* Zr$_{8}$Te$_{2}$S (space group C2/m): r2SCAN ħω_p 2.40 eV, root mean square (RMS) electron velocity on the Fermi surface 2.79 ×10⁵ m/s, ρλ 26.3 ×10⁻¹⁶ Ω m², minimum unscreened plasma frequency 1.90 eV, largest principal plasma frequency 2.73 eV, product of bulk resistivity and mean free path (ρ$_{0λ}$) along the optimal axis 21.7 ×10⁻¹⁶ Ω m²
* RbKAl2Sn2 (space group P4mm), 119Sn Mössbauer spectrum: r2SCAN average isomer shift relative to CaSnO$_{3}$ or SnO$_{2}$ 2.05 mm/s
* CrSiO3 (space group C2/c, monoclinic): r2SCAN+U maximum spin moment within an atomic sphere 3.14 Bohr magnetons
* La3Pt4 (space group R-3): r2SCAN C$_{abs}$/V of a small sphere in water (400–700 nm) 14 μm²/μm³, C$_{abs}$/V of a small sphere in water (700–1350 nm) 5.0 μm²/μm³